When NbRuIr2 (P4/mmm) is calculated with DFT (r2SCAN) (remark: metallic, and in good metals electrons carry most of the heat), the κe (Wiedemann–Franz, 300 K) is 72 W/m-K, the Pugh ratio (K/G) is 1.74, the longitudinal acoustic velocity is 5.91 km s⁻¹, the transverse sound velocity is 3.37 km s⁻¹, the mean sound velocity vm is 3.75 km s⁻¹, the Debye temperature θD is 455 K and the minimal lattice thermal conductivity (k_min) is 1.2 W/m-K. We ran DFT (r2SCAN) on LaYCu2 (Amm2) (remark: metallic, and in good metals electrons carry most of the heat) and found that its κe (Wiedemann–Franz, 300 K) is 11 W/m-K, its Pugh ratio (K/G) is 4.30, its longitudinal acoustic velocity is 3.50 km s⁻¹, its transverse sound velocity is 1.48 km s⁻¹, its mean sound velocity vm is 1.67 km s⁻¹, its Debye temperature θD is 174 K and its minimal lattice thermal conductivity (k_min) is 0.44 W/m-K. We ran DFT (r2SCAN) on BaRhGe3 (I4mm) (remark: metallic, and in good metals electrons carry most of the heat) and found that its κe (Wiedemann–Franz, 300 K) is 26 W/m-K, its Pugh ratio (K/G) is 2.01, its longitudinal acoustic velocity is 4.45 km s⁻¹, its transverse sound velocity is 2.43 km s⁻¹, its mean sound velocity vm is 2.71 km s⁻¹, its Debye temperature θD is 292 K and its minimal lattice thermal conductivity (k_min) is 0.68 W/m-K. We ran DFT (r2SCAN) on SrPtGa3 (I4mm) (remark: metallic, and in good metals electrons carry most of the heat) and found that its κe (Wiedemann–Franz, 300 K) is 40 W/m-K, its Pugh ratio (K/G) is 2.34, its longitudinal acoustic velocity is 3.91 km s⁻¹, its transverse sound velocity is 2.04 km s⁻¹, its mean sound velocity vm is 2.28 km s⁻¹, its Debye temperature θD is 248 K and its minimal lattice thermal conductivity (k_min) is 0.59 W/m-K.